Compound	Space group	System	Theory	Result
Na2TeO3	P-3	-	PBE	CBM effective mass 1.10 mₑ
NiPt	R-3m	(10-10) surface, 3.9 Å film	PBEsol	surface energy γ 2.27 J/m²